First-principles data

Within PBE0-D3(BJ) on r2SCAN+rVV10 geometries, one CH4 molecule in Si28B6P4O75 model of BPSG with three B and two P for every 14 Si (at one cell's lowest site, centred 2.88 Å from the nearest atom of the undisturbed glass, closest contact H to O 2.61 Å) (remark: not checked against measurements; the glass is a bond-switching model) is found to have a solution energy (from the free gas, negative if bound) of -0.21 eV. Within PBE0-D3(BJ)//ωB97X-D3(BJ), the gas-phase dissociation HfH2F2 → HfHF2 + H (remark: not checked against measurements) is found to have a bond dissociation energy at 0 K of 3.29 eV.